Sn$_3$Se$_4$S$_2$ in P$\bar{1}$ by PET-OMat-S (machine-learned potential) (remark: doubtful: it includes the strain energy of another functional's geometry) → energy of mixing from SnS2 and SnSe2 in the P-3m1 structure 3.289 meV/atom